{"formula": "rhombohedral BiSSbTe2", "sg": "R3m", "xc": "PET-MAD-S 1.6+D3(BJ) (machine-learned potential)", "G_Hill [GPa]": 17.88, "Young's modulus (Voigt–Reuss–Hill average) [GPa]": 44.44, "c11 [GPa]": 75.41, "c12 [GPa]": 21.06, "c13 [GPa]": 17.84, "c33 [GPa]": 27.34}